Computed values

[r²SCAN+D3(BJ)] C7H8Se in P2_1, No. 4: lattice constant a = 5.521 Å, lattice constant b = 4.814 Å, lattice constant c = 12.87 Å, density = 1.677 g/cm³, mean distance to the nearest neighbour = 1.153 Å, β of the conventional cell = 97.82 °
[GGA-PBEsol] Nb2TaVSi4Sb4 in I4mm, No. 107: density of states within about 0.4 eV of the Fermi level = 0.256 states/eV per atom
[GGA-PBEsol] Au2HgSiSeTe3 in P1, No. 1 (remark: doubtful: the gap is so narrow that the bands may be inverted): hole mass (harmonic mean over directions) = 0.398 m_e
[GGA-PBEsol] aluminum zinc tin nitride (Al2ZnSnN4) in Pm, No. 6, at the lattice parameters of Sc2ZnSnN4: hole mass (harmonic mean over directions) = 0.368 m_e, shear modulus (Hill average) = 73.29 GPa, Young's modulus (Hill average) = 168.7 GPa, Poisson's ratio (Hill average) = 0.151, longitudinal speed of sound in a polycrystal = 6.348 km/s
[SCAN] lanthanum zinc palladium nitride (La4ZnPdN4) in Cmmm, No. 65 (remark: doubtful: it includes the strain energy of another functional's geometry): formation energy = -1.3 eV/atom
[r²SCAN] lanthanum platinum phosphide (La2Pt8P) in Amm2, No. 38, +1.6% uniaxial strain parallel to [100]: density of states within about 0.4 eV of the Fermi level = 0.438 states/eV per atom, energy relative to the unstrained cell = 2.887 meV/atom, uniaxial stress, positive in tension = 3.106 GPa
[MACE-MPA-0 (machine-learned potential)] Sc4RhPt2Ga in R-3m: lowest optical phonon at the zone centre (negative if imaginary) = 55.04 cm⁻¹
[SevenNet-0 (machine-learned potential)] vanadium tin platinum selenide (VSn2Pt2Se10) in P-3m1, No. 164 (remark: doubtful: it includes the strain energy of another functional's geometry): formation energy = -0.4 eV/atom
[GGA-PBEsol] FeCo3Pt3 in R3m: formation energy = 0.0 eV/atom
[DFT-LDA] scandium indium oxide (ScInO3) in P6_3/mmc, No. 194: electron effective mass = 0.30 m_e
[r²SCAN] indium scandium gallium nitride (In2Sc3Ga2N7) in I4mm, No. 107, at the lattice parameters of Y2Sc3Ga2N7: mean distance to the nearest neighbour = 2.201 Å, mean distance from the In site to its first shell of neighbours = 2.330 Å
[SevenNet-0+D3(BJ) (machine-learned potential)] indium bismuth phosphide (In2BiP) in P-4m2, No. 115 (remark: doubtful: it relaxed to a cell whose proportions differ from the given one's by over 8%): formation energy = 0.0 eV/atom